NaMgHI2 in P2/m | DFT-PBEsol | average of the 2 shortest interatomic distances from the I site 2.962 Å